Calculated properties

formula & space group & functional & calculated VBM–CBM gap [eV] \\
\hline
monoclinic Sr₃Ga₂P₄ & #15 & HSE & 1.77 \\
LiTaTeO6 & R3 & HSE & 4.30 \\
skutterudite RhSb₃ & - & r2SCAN+rVV10 & 0.00 \\
triclinic ReSi₇O₁₆ & #1 & HSE & 2.31 \\
Na2ZnSiS4 & I-4 & DD-r2SCANH with spin-orbit coupling & 5.45 \\
monoclinic CuZn₂(BC₄N₄)₃(CN)₄ & #8 & HSE & 4.24 \\
rhombohedral CdAlAsSe & #160 & DD-r2SCANH with spin-orbit coupling & 2.16 \\
orthorhombic ThFe₂SiC & #63 & GGA-PBEsol & 0.00 \\